Computed values

Task: estimate the vdW-DF2 result for AlCu<sub>3</sub>Ir<sub>4</sub> (I4/mmm).
Answer: ΔH<sub>f</sub> -0.1 eV/atom

Q: What does PET-OMat-S (machine-learned potential) give for CdPt<sub>3</sub>Sb<sub>4</sub>Sr<sub>2</sub> (P-4m2)?
A: The ΔH<sub>f</sub> is -0.7 eV/atom.

Task: estimate the DFT-LDA result for WTi2Ge3 (Amm2).
Answer: density of states N(E) averaged over approximately E<sub>F</sub> ± 0.2 eV 0.524 states/eV per atom

Q: What does mBJ give for AsB<sub>6</sub>P<sub>5</sub> (Cm)?
A: The harmonic average of the effective mass of holes over crystal directions is 0.322 m_0.